Simulation summary

Crystal; Symmetry; Case; measured; Theory; Result
TiNbN2; No. 187; -; -; MACE-MPA-0 (machine-learned potential); volume 10 Å³ per atom
β-quartz SiO2; -; +4.5% uniaxial strain along [1-100], other dimensions held; SiO2 (amorphous): electron mass 0.5 m_e (film, tunnelling effective mass, thermally grown thin oxide, Fowler-Nordheim tunnelling); GGA-PBE; electron effective mass 0.51 electron masses